Computed values

r2SCAN meta-GGA run on La4Ge3S12 (R3c) finished: high-frequency dielectric constant = 6.42, ε_ion = 16.2, refr. index = 2.53, n_max − n_min = 0.009, below-gap reflectance = 0.188, electronic contribution to the polarizability = 69.4 Å³ per formula unit
r2SCAN+U and HSE06 run on La2CoFeO6 (R-3) finished: high-frequency dielectric constant = 5.73, ε_ion = 21.3, refr. index = 2.39, n_max − n_min = 0.052, below-gap reflectance = 0.169, electronic contribution to the polarizability = 16.9 Å³ per formula unit
HSE06 hybrid DFT run on AgHgSI (Pmma) finished: high-frequency dielectric constant = 5.67, refr. index = 2.38, n_max − n_min = 0.141, below-gap reflectance = 0.167, electronic contribution to the polarizability = 16.7 Å³ per formula unit
r2SCAN meta-GGA run on germanium monoxide (P212121) finished: high-frequency dielectric constant = 6.38, ε_ion = 7.12, refr. index = 2.52, n_max − n_min = 0.356, below-gap reflectance = 0.187, electronic contribution to the polarizability = 4.73 Å³ per formula unit [experiment: GeO (amorphous): refractive index 1.78]
r2SCAN and r2SCAN+rVV10 run on HgGeS (P3m1) finished: high-frequency dielectric constant = 11.1, ε_ion = 2.24, refr. index = 3.33, n_max − n_min = 0.497, below-gap reflectance = 0.289, electronic contribution to the polarizability = 13.8 Å³ per formula unit
r2SCAN and r2SCAN+rVV10 run on rucklidgeite (PbBi2Te4) (R-3m) finished: high-frequency dielectric constant = 24.6, ε_ion = 63.3, refr. index = 4.96, n_max − n_min = 0.650, below-gap reflectance = 0.441, electronic contribution to the polarizability = 51.3 Å³ per formula unit
r2SCAN meta-GGA run on Na2ZnS2 (Ibam) finished: high-frequency dielectric constant = 3.97, ε_ion = 6.91, refr. index = 1.99, n_max − n_min = 0.161, below-gap reflectance = 0.110, electronic contribution to the polarizability = 12.4 Å³ per formula unit
r2SCAN and r2SCAN+rVV10 run on InSiTe3 (P-31m) finished: high-frequency dielectric constant = 11.0, ε_ion = 6.20, refr. index = 3.32, n_max − n_min = 0.605, below-gap reflectance = 0.288, electronic contribution to the polarizability = 28.7 Å³ per formula unit
r2SCAN meta-GGA run on Cu2InAlSe2S2 (P1) finished: high-frequency dielectric constant = 7.66, ε_ion = 2.51, refr. index = 2.77, n_max − n_min = 0.058, below-gap reflectance = 0.220, electronic contribution to the polarizability = 28.1 Å³ per formula unit
HSE06 hybrid DFT run on C4H5LiO2 (C2/c) finished: high-frequency dielectric constant = 2.48, refr. index = 1.58, n_max − n_min = 0.271, below-gap reflectance = 0.050, electronic contribution to the polarizability = 8.63 Å³ per formula unit
r2SCAN and r2SCAN+rVV10 run on magnesium selenide (R3m) finished: high-frequency dielectric constant = 4.24, ε_ion = 2.41, refr. index = 2.06, n_max − n_min = 0.014, below-gap reflectance = 0.120, electronic contribution to the polarizability = 6.46 Å³ per formula unit [experiment: MgSe (rock salt, Fm-3m): electronic permittivity 5.9, refractive index 2.44 (at 589 nm)]
r2SCAN meta-GGA run on YBi3V4O16 (C222) finished: high-frequency dielectric constant = 4.99, ε_ion = 28.6, refr. index = 2.23, n_max − n_min = 0.292, below-gap reflectance = 0.145, electronic contribution to the polarizability = 46.0 Å³ per formula unit
r2SCAN meta-GGA run on calcium tartrate (C2221) finished: high-frequency dielectric constant = 2.71, ε_ion = 2.79, refr. index = 1.65, n_max − n_min = 0.159, below-gap reflectance = 0.060, electronic contribution to the polarizability = 11.8 Å³ per formula unit
HSE06 hybrid DFT run on antimony trisulfide (C2/m) finished: high-frequency dielectric constant = 8.92, refr. index = 2.99, n_max − n_min = 1.028, below-gap reflectance = 0.248, electronic contribution to the polarizability = 22.2 Å³ per formula unit [experiment: Sb2S3 (Pnma): electronic permittivity 7.2 (in the basal plane, 320 K, infrared reflectance); Sb2S3 (amorphous): refractive index 3.148 (at 633 nm, ellipsometry); Sb2S3 (stibnite, Pnma): size of the birefringence 0.37 (single crystal, at 431 nm, difference of two measured principal indices)]
HSE06 hybrid DFT run on Mn2TiSnO6 (R3) finished: high-frequency dielectric constant = 4.70, refr. index = 2.17, n_max − n_min = 0.053, below-gap reflectance = 0.136, electronic contribution to the polarizability = 14.8 Å³ per formula unit
r2SCAN meta-GGA run on CdGeAsP (Cc) finished: high-frequency dielectric constant = 12.4, ε_ion = 2.44, refr. index = 3.52, n_max − n_min = 0.073, below-gap reflectance = 0.311, electronic contribution to the polarizability = 18.0 Å³ per formula unit